Calculations on the point defect Rh_Ag in delafossite silver indium oxide (1-in-7 replacement) with DFT-r2SCAN yield a substitution energy E_sub of 1.47 eV.

With DFT-HSE06, we obtain for the (0001) surface plane of Ni3W in P63/mmc, No. 194 (8.4-Å-thick slab) a calculated band gap of 0.00 eV.

Calculations on Y2SnN in R-3m with mBEEF (remark: doubtful: it includes the strain energy of another functional's geometry) yield a ΔE_f of -1.29 eV/atom.

Calculations on Al4Au3Ca2Si2 in Cmmm, No. 65 with DFT-r2SCAN yield a ΔE_f of -0.63 eV/atom.

Calculations on the neutral point defect Ag_i in Ag16Ca6N in Im-3m, No. 229 (46-atom simulation cell, with respect to the elemental phases) with r²SCAN+D3(BJ)-ATM yield an E_f of 1.99 eV.

Calculations on a (001)-oriented slab of ScYSb2 (t_film ≈ 8 Å, surface ∥ parent {110}_cubic, outermost Sb → Bi) with rMS-RPBEl yield an electron work function of 3.82 eV.

Calculations on Pd8Sn in I4/mmm with DFT-r2SCAN yield a density of states within about 0.4 eV of the Fermi energy of 0.961 states/eV per atom.

With DFT-HSE06, we obtain for the (110) surface plane of SnNiNb in F-43m, No. 216 (10.5-Å-thick slab) a calculated band gap of 0.00 eV.

Calculations on the point defect Fe_Cu in Sn3CuAuCo in P-3m1, No. 164 (1-in-6 replacement) with PET-OMat-S (machine-learned potential) yield a substitution energy E_sub of 0.26 eV.

Calculations on the (110) surface plane of Ni2PtCo3Fe4 in P4mm, No. 99 (8.0-Å-thick slab) with DFT-HSE06 (remark: doubtful: it includes the strain energy of another functional's geometry) yield a surface energy γ of 2.08 J/m2.

Calculations on the point defect Cl_Te in CuSbTe in P213, No. 198 (1-in-8 replacement) with r²SCAN+SOC (remark: doubtful: it includes the strain energy of another functional's geometry) yield a substitution energy E_sub of -0.44 eV.

Calculations on a (10-10) film of LaPtPdIn (about 8 Å thick) with DFT-PBEsol yield a lattice constant a of 4.616 angstrom, a b-axis length of 9.244 angstrom, a nearest-neighbor distance averaged over all atoms of 2.747 angstrom and a height difference Δz between the highest and lowest atoms of 6.212 angstrom.

Calculations on LaYbH2O4 in Pm with DFT-PBEsol (remark: doubtful: the cell and its end members may not have kept one structure) yield an enthalpy of mixing ΔH_mix from the P21/m end members YbHO2 and LaHO2 of 27.13 meV/atom.

With DFT-PBEsol, we obtain for the (10-10) surface of MgSn5 in P-62m (4.9 Å film) a nearest-neighbor distance averaged over all atoms of 3.057 angstrom, a separation of the film's two opposite outermost atomic planes of 3.016 angstrom and a smallest interatomic separation of 2.998 angstrom.

With DFT-HSE06, we obtain for the (100) surface plane of AuNb in Cmme, No. 67 (5.4-Å-thick slab) an electron work function of 4.17 eV.

With DFT-HSE06, we obtain for the (110) surface plane of SnSi2Ge3 in Cmc21, No. 36 (H-passivated thin film, t = 7.9 Å) (remark: doubtful: it includes the strain energy of another functional's geometry) a surface formation energy with respect to the bulk and H2 molecules of 0.185 J/m2.

Calculations on In2PSb in P21/m, No. 11 with DFT-r2SCAN yield a lattice constant a of 3.198 angstrom, a b-axis length of 5.584 angstrom, a c-axis length of 10.88 angstrom, a volumetric mass density of 6.535 g cm⁻³, a nearest-neighbor distance averaged over all atoms of 2.802 angstrom and a lattice angle β of the conventional cell of 90.18 °.

With DFT-PBEsol, we obtain for the point defect Si_V in L12 Rh3V (1-in-8 replacement) a density of states within about 0.4 eV of the Fermi energy of 0.714 states/eV per atom.

Calculations on the point defect In_W in strontium tungstate in C2/c, No. 15 (1-in-4 replacement) with HLE16 yield a total spin moment m_s of the cell of 3 Bohr magnetons and a maximum spin magnetic moment on a single atom of 0.818 Bohr magnetons.

With DFT-PBEsol, we obtain for Al9Y2La in C2/m, No. 12 a density of states within about 0.4 eV of the Fermi energy of 0.491 states/eV per atom.

Calculations on PdIrNb2 in P4/mmm, No. 123 with PET-MAD-S 1.6 (machine-learned potential) yield a G_Hill of 84.02 GPa, an isotropic Young's modulus in the Voigt–Reuss–Hill (VRH) scheme of 222.4 GPa, an elastic stiffness coefficient c11 of 348.6 GPa, an elastic stiffness coefficient c12 of 109.5 GPa, an elastic stiffness coefficient c13 of 156.9 GPa and an elastic stiffness coefficient c33 of 347.9 GPa.

Calculations on Rh substituting for Ge in A15 Nb3Ge in Pm-3n (1 in 8) with DFT-PBEsol yield a substitution energy E_sub of 0.08 eV.

Calculations on the neutral point defect V_O (next to 1 In and 2 Ta) in indium tantalate in I41md, No. 109 (supercell of 24 atoms) with DFT-PBEsol yield a photon energy at which the absorption coefficient reaches 10 μm⁻¹ of 2.225 eV, an optical reflectivity at a wavelength of 589 nm of 23.90 %, a 589 nm refractive index of 2.883, an extinction coefficient at 589 nm of 0.275, a 193 nm refractive index of 1.814 and an extinction coefficient at 193 nm of 1.429.

Calculations on the point defect Pb_In in InLiSi2O6 in C2/c, No. 15 (1-in-4 replacement) with DFT-PBEsol yield a substitution energy E_sub of 2.62 eV.